First-principles data

Task: estimate the rev-vdW-DF2 result for the Pd8InGa2 (001) surface in Immm (film thickness 18.2 Å).
Answer: mean density of states in a window of roughly ±0.2 eV centred on E_F 0.441 states/eV per atom

Q: What does mBEEF give for the HfMoSi4 (110) surface in P4/mmm (film thickness 9.1 Å)?
A: The mean density of states in a window of roughly ±0.2 eV centred on E_F is 0.474 states/eV per atom.

Q: What does HSE give for the WPt2 (001) surface in Cmcm (film thickness 6.8 Å)?
A: The mean density of states in a window of roughly ±0.2 eV centred on E_F is 0.414 states/eV per atom.

Task: estimate the BEEF-vdW result for the YRhBi2 (100) surface in P4/nmm (film thickness 11.3 Å) (remark: doubtful).
Answer: mean density of states in a window of roughly ±0.2 eV centred on E_F 0.554 states/eV per atom

Task: estimate the GGA-PBEsol result for the plutonium arsenide (110) surface in Fm-3m (film thickness 12.2 Å).
Answer: mean density of states in a window of roughly ±0.2 eV centred on E_F 3.947 states/eV per atom, near-E_F spin polarization 98.65 % and max. atomic spin moment m_s 5.201 Bohr magnetons

Task: estimate the GGA-PBEsol result for the (0001) surface of Ta3Te4 in P63/m (3.6 Å film).
Answer: mean density of states in a window of roughly ±0.2 eV centred on E_F 0.517 states/eV per atom

Q: What does optB88-vdW give for the Mg3Y2Au4 (11-20) surface in P-3m1 (film thickness 9.5 Å) (remark: doubtful)?
A: The mean density of states in a window of roughly ±0.2 eV centred on E_F is 0.563 states/eV per atom.

Q: What does r²SCAN give for UCuGa in P63/mmc?
A: The mean density of states in a window of roughly ±0.2 eV centred on E_F is 0.850 states/eV per atom, the near-E_F spin polarization is 48.26 % and the max. atomic spin moment m_s is 2.301 Bohr magnetons.

Task: estimate the HISS result for the TiCoSn (100) surface in Pnma (film thickness 12.4 Å).
Answer: mean density of states in a window of roughly ±0.2 eV centred on E_F 0.254 states/eV per atom

Q: What does GGA-PBEsol give for the LaRuIn (10-10) surface in P-62m (film thickness 6.4 Å)?
A: The mean density of states in a window of roughly ±0.2 eV centred on E_F is 0.484 states/eV per atom.

Task: estimate the GGA-PBEsol result for the HfNb2Mo8 (110) surface in C2/m (film thickness 9.3 Å).
Answer: mean density of states in a window of roughly ±0.2 eV centred on E_F 0.985 states/eV per atom

Q: What does HSE12s give for the MgRhSi2 (010) surface in Cmcm (film thickness 13.4 Å)?
A: The mean density of states in a window of roughly ±0.2 eV centred on E_F is 0.234 states/eV per atom.

Q: What does vdW-DF3-opt1 give for the (11-20) surface of Zr6AlO in R-3 (12.5 Å film)?
A: The mean density of states in a window of roughly ±0.2 eV centred on E_F is 1.106 states/eV per atom.

Q: What does GGA-PBEsol give for CdBiSb in P3m1?
A: The mean density of states in a window of roughly ±0.2 eV centred on E_F is 0.451 states/eV per atom, the Hill-averaged shear modulus G_H is 18.15 GPa, the Hill-averaged Young's modulus is 48.20 GPa, the C11 is 73.75 GPa, the C12 is 26.71 GPa and the C13 is 40.44 GPa.

Task: estimate the GGA-PBEsol result for Ru4CuAl5 in P4/m.
Answer: mean density of states in a window of roughly ±0.2 eV centred on E_F 0.351 states/eV per atom, Hill-averaged shear modulus G_H 114.5 GPa, Hill-averaged Young's modulus 288.0 GPa, C11 335.8 GPa, C12 124.0 GPa and C13 130.8 GPa

Q: What does r²SCAN give for the Ti2MoGa2 (101) surface in P4/mbm (film thickness 12.1 Å)?
A: The mean density of states in a window of roughly ±0.2 eV centred on E_F is 0.642 states/eV per atom.

Q: What does HSE12s give for the NbFe4B2 (100) surface in Cmmm (film thickness 5.0 Å)?
A: The mean density of states in a window of roughly ±0.2 eV centred on E_F is 0.405 states/eV per atom, the near-E_F spin polarization is 14.55 % and the max. atomic spin moment m_s is 3.314 Bohr magnetons.

Task: estimate the HSE result for the (101) surface of SrRh2Sn2 in I4/mmm (12.3 Å film).
Answer: mean density of states in a window of roughly ±0.2 eV centred on E_F 0.479 states/eV per atom

Task: estimate the r²SCAN result for the ordered W0.5Mo0.5Ru3 (10-10) surface in P-3m1 (film thickness 9.4 Å).
Answer: mean density of states in a window of roughly ±0.2 eV centred on E_F 0.864 states/eV per atom

Q: What does GGA-PBEsol give for a (100)-oriented film of Sr2IrO3 (thickness t ≈ 7 Å (ordered-cell indices), Rh substitution at the outermost Ir sites)?
A: The mean density of states in a window of roughly ±0.2 eV centred on E_F is 0.385 states/eV per atom, the near-E_F spin polarization is 15.80 % and the max. atomic spin moment m_s is 0.057 Bohr magnetons.

Q: What does r²SCAN+rVV10 give for CaCo2Si2N in I4/mmm?
A: The mean density of states in a window of roughly ±0.2 eV centred on E_F is 0.581 states/eV per atom.

Task: estimate the SOGGA result for the (101) surface of BaAl2Si2 in I4/mmm (8.0 Å film).
Answer: mean density of states in a window of roughly ±0.2 eV centred on E_F 0.301 states/eV per atom

Task: estimate the r²SCAN result for the SrRh2Bi2 (010) surface in P21/m (film thickness 9.5 Å).
Answer: mean density of states in a window of roughly ±0.2 eV centred on E_F 0.665 states/eV per atom

Q: What does LDA give for the Y3AsS2 (11-20) surface in P-3m1 (film thickness 5.9 Å)?
A: The mean density of states in a window of roughly ±0.2 eV centred on E_F is 0.390 states/eV per atom.

Q: What does GGA-PBEsol give for the (110) surface of FrCuAs in C2/m (11.9 Å film)?
A: The mean density of states in a window of roughly ±0.2 eV centred on E_F is 0.646 states/eV per atom.

Task: estimate the v2-sregTM result for the TlSe-type In0.5Ga0.5Se (100) surface (film thickness 12.1 Å).
Answer: mean density of states in a window of roughly ±0.2 eV centred on E_F 0.170 states/eV per atom

Task: estimate the GGA-PBEsol result for the LaCoAl (100) surface in Pbcm (film thickness 11.1 Å).
Answer: mean density of states in a window of roughly ±0.2 eV centred on E_F 0.809 states/eV per atom

Task: estimate the LDA result for a (001) film of Ba2LaO3 (about 12 Å thick (on the ordered crystal's own axes)).
Answer: mean density of states in a window of roughly ±0.2 eV centred on E_F 0.339 states/eV per atom

Task: estimate the r²SCAN result for a (11-20)-oriented film of MnCuGa (approximately 8 Å thick).
Answer: mean density of states in a window of roughly ±0.2 eV centred on E_F 0.521 states/eV per atom, near-E_F spin polarization -44.44 % and max. atomic spin moment m_s 3.974 Bohr magnetons

Task: estimate the GGA-PBEsol result for a (101)-oriented film of BaCo2N2 (thickness t ≈ 8 Å (ordered-cell indices), Zn substitution at the outermost Co sites).
Answer: mean density of states in a window of roughly ±0.2 eV centred on E_F 0.418 states/eV per atom, near-E_F spin polarization -5.56 % and max. atomic spin moment m_s 0.129 Bohr magnetons

Q: What does vdW-DF2 give for Ni4Zn in I4/m?
A: The mean density of states in a window of roughly ±0.2 eV centred on E_F is 1.207 states/eV per atom, the near-E_F spin polarization is -56.64 % and the max. atomic spin moment m_s is 0.324 Bohr magnetons.

Q: What does r²SCAN+SOC give for the WIr2Ga (110) surface in P4/mmm (film thickness 10.0 Å) (remark: doubtful)?
A: The mean density of states in a window of roughly ±0.2 eV centred on E_F is 0.563 states/eV per atom.